Computed values

* amorphous SiO2 with 4.1 OH per nm², reaction (O)2Zr(NMe2)2* + H2O → (O)2Zr(NMe2)(OH)* + HNMe2 (co-reactant's ligand exchange; following O-H* + Zr(NMe2)4 → O-Zr(NMe2)3* + HNMe2 and then O-H* + O-Zr(NMe2)3* → (O)2Zr(NMe2)2* + HNMe2; the grafted Zr is bonded to two O and one OH of the surface), 1.45 nm² cell: HSE06-D3(BJ)//r²SCAN+rVV10 (remark: not checked against measurements; includes a rearrangement of the surface; one patch of a glass that a learned potential made) adsorption energy E_ads of the reactant (negative = exothermic) -0.76 eV